1. amorphous In-Ga oxide (In:Ga = 2:1), In atom (bonded to 7 O; to 6 O without the defect; 3.65 Å from the defect) at interstitial H (charge -1; as a hydroxyl; nearest metals In at 2.6 Å, In at 2.6 Å, In at 2.8 Å, In at 2.9 Å and In at 3.3 Å): LAK on r²SCAN geometries (remark: such values missed their lab check, which had only other elements; a learned potential made the glass; metals trap two of the electrons, and in HSE06 such forms are almost never as stable as charge +1) ¹¹⁵In quadrupolar coupling constant C_Q -222 MHz
2. amorphous In-Zn oxide (In:Zn = 5:1), In atom (bonded to 6 O; 3.88 Å from the defect) at interstitial H (charge +1; as a hydroxyl; nearest metals In at 2.6 Å, In at 2.8 Å, In at 2.9 Å, In at 2.9 Å and In at 3.1 Å): HSE06 on r²SCAN geometries (remark: such values missed their lab check, which had only other elements; a learned potential made the glass) ¹¹⁵In quadrupolar coupling constant C_Q 118 MHz
3. amorphous In2O3, In atom (bonded to 6 O at 2.07 to 2.57 Å), defect-free, quenched sample 6: LAK on r²SCAN geometries (remark: such values missed their lab check, which had only other elements; a learned potential made the glass) ¹¹⁵In quadrupolar coupling constant C_Q -171 MHz
4. a-In–Ga–Zn–O with cation ratio In:Ga:Zn = 4:1:1, In atom (with a share of the trapped electrons; neighbours O at 2.16, 2.16, 2.21, 2.23 and 2.26 Å; nearest metal Ga at 2.93 Å; 3.87 Å from the defect) at interstitial H (charge -1; as a hydroxyl; nearest metals In at 2.4 Å, Ga at 2.5 Å, In at 2.5 Å, In at 2.6 Å and Zn at 2.7 Å): LAK on r²SCAN geometries (remark: such values missed their lab check, which had only other elements; a learned potential made the glass; it may ionize in a larger cell; metals trap two of the electrons, and in HSE06 such forms are almost never as stable as charge +1; includes a lasting rearrangement of the glass) ¹¹⁵In quadrupolar coupling constant C_Q 104 MHz, η (EFG) 0.28
5. indium gallium oxide (amorphous, 3 In per 1 Ga), In atom (bonded to 6 O; 3.94 Å from the defect) at interstitial H (charge -1; as a hydroxyl; nearest metals In at 2.3 Å, In at 2.4 Å, In at 2.7 Å, In at 2.9 Å and In at 2.9 Å): LAK on r²SCAN geometries (remark: such values missed their lab check, which had only other elements; a learned potential made the glass; metals trap two of the electrons, and in HSE06 such forms are almost never as stable as charge +1) ¹¹⁵In quadrupolar coupling constant C_Q -295 MHz
6. indium zinc oxide (amorphous, 2 In per 1 Zn), In atom (bonded to 5 O at 2.04 to 2.19 Å), defect-free, melt-quenched sample 3: LAK on r²SCAN geometries (remark: such values missed their lab check, which had only other elements; a learned potential made the glass) ¹¹⁵In quadrupolar coupling constant C_Q 323 MHz
7. amorphous In-Ga-Zn oxide (In:Ga:Zn = 3:2:1), In atom (bonded to 6 O; 3.82 Å from the defect) at an O vacancy holding two H (charge 0; as two H on metals; the missing O was bonded to 1 In and 2 Ga; nearest metals Ga at 2.1 Å, In at 2.1 Å, Ga at 2.4 Å, Ga at 3.2 Å and In at 3.7 Å): r²SCAN (remark: such values missed their lab check, which had only other elements; a learned potential made the glass) ¹¹⁵In quadrupolar coupling constant C_Q -181 MHz, η (EFG) 0.59
8. amorphous InGaZnO₄, In atom (bonded to 6 O; 3.77 Å from the defect) at an O vacancy with one H 4.0 Å away (charge -1; as H on metal; the missing O was bonded to 1 In, 1 Ga and 1 Zn; the metals nearest to the vacant site are Ga at 1.4 Å, In at 1.7 Å, Zn at 2.2 Å, Zn at 3.3 Å and In at 3.5 Å): LAK on r²SCAN geometries (remark: such values missed their lab check, which had only other elements; a learned potential made the glass; metals trap two of the electrons, and in HSE06 such forms are almost never as stable as charge +1) ¹¹⁵In quadrupolar coupling constant C_Q -260 MHz
9. amorphous In-Ga oxide (In:Ga = 1:5), In atom (bonded to 6 O; 3.79 Å from the defect) at interstitial H (charge -1; as H on metal; nearest metals Ga at 1.6 Å, Ga at 1.9 Å, Ga at 2.6 Å, Ga at 2.9 Å and Ga at 3.0 Å): LAK on r²SCAN geometries (remark: such values missed their lab check, which had only other elements; a learned potential made the glass; usually not the lowest form at this charge) ¹¹⁵In quadrupolar coupling constant C_Q 92 MHz
10. indium gallium oxide (amorphous, 1 In per 1 Ga), In atom (bonded to 5 O at 2.07 to 2.28 Å), defect-free, melt-quenched sample 7: LAK on r²SCAN geometries (remark: such values missed their lab check, which had only other elements; a learned potential made the glass) ¹¹⁵In quadrupolar coupling constant C_Q 156 MHz
11. a-In–Ga–Zn–O with cation ratio In:Ga:Zn = 10:1:1, In atom (bonded to 5 O; 3.79 Å from the defect) at an O vacancy with one H 3.1 Å away (charge -1; as H on metal; the missing O was bonded to 4 In; the metals nearest to the vacant site are In at 1.7 Å, In at 1.9 Å, In at 2.2 Å, In at 3.1 Å and In at 3.7 Å): HSE06 on r²SCAN geometries (remark: such values missed their lab check, which had only other elements; a learned potential made the glass; it may ionize in a larger cell; metals trap two of the electrons, and in HSE06 such forms are almost never as stable as charge +1) ¹¹⁵In quadrupolar coupling constant C_Q 198 MHz